DFT results

DFT-r2SCAN predicts that P21/c HfO$_2$ with 3.12% of the cations replaced by Ca and 6.25% by Ta (fully relaxed, single Hf$_{29}$Ta$_2$CaO$_{64}$ SQS) (remark: not checked against measurements) has a ΔE vs. Pca2_1 of -58.2 meV per formula unit.
DFT (LDA) gives vacancy-compensated Ag-doped Hf$_{0.5}$Zr$_{0.5}$O$_2$ (monoclinic, P21/c) with 6.25% Ag on cation sites and 4.69% vacancies on O sites (fully relaxed, single Hf$_{15}$Zr$_{15}$Ag$_2$O$_{61}$ SQS) (remark: not checked against measurements) a ΔE vs. Pca2_1 of -34.3 meV per formula unit.
DFT-r2SCAN predicts that the antipolar Pbca phase of ZrO$_2$ with Y and V substituted on 9.38% and 9.38% of the cation sites, respectively (fully relaxed, single Zr$_{26}$Y$_3$V$_3$O$_{64}$ SQS) (remark: not checked against measurements; the polar phase is strongly distorted) has a ΔE vs. Pca2_1 of 37.0 meV per formula unit.
DFT-r2SCAN predicts that P21/c-phase ZrO$_2$ with 6.25% of the cation sites taken by Nb and 3.12% of the anion sites taken by N (fully relaxed, single Zr$_{30}$Nb$_2$O$_{62}$N$_2$ SQS) (remark: not checked against measurements) has a ΔE vs. Pca2_1 of -56.1 meV per formula unit.
r2SCAN+rVV10 gives Al/P co-doped tetragonal HfO$_2$ (P42/nmc) with 3.12% Al and 3.12% P on the cation sites (fully relaxed, single Hf$_{30}$AlPO$_{64}$ SQS) (remark: this method missed its lab check; a more distorted form of the stress-free polar phase is lower; the tetragonal cell is distorted, and is tetragonal only on average) a ΔE vs. Pca2_1 of -21.7 meV per formula unit.
DFT-PBEsol gives P42/nmc tetragonal Hf$_{0.5}$Zr$_{0.5}$O$_2$:(Y,H), Y on 6.25% of cation sites, H on 3.12% of anion sites (fully relaxed, single Hf$_{15}$Zr$_{15}$Y$_2$O$_{62}$H$_2$ SQS) (remark: the same calculation in r2SCAN+rVV10 missed its lab check) a ΔE vs. Pca2_1 of 36.6 meV per formula unit.
r2SCAN+rVV10 predicts that antipolar orthorhombic (Pbca) ZrO2 with Al on 12.5% of the cation sites and compensating vacancies on 3.12% of the O sites, with the dopants clustered on neighbouring sites (no external stress, supercell composition Zr$_{28}$Al$_4$O$_{62}$) (remark: not checked against measurements) has a ΔE vs. Pca2_1 of -5.6 meV per formula unit.
DFT-PBEsol gives Mg-Mo co-doped Pbcn HfO$_2$ (6.25 cat.% Mg, 6.25 cat.% Mo) (fully relaxed, single Hf$_{28}$Mg$_2$Mo$_2$O$_{64}$ SQS) (remark: not checked against measurements) a ΔE vs. Pca2_1 of 36.7 meV per formula unit.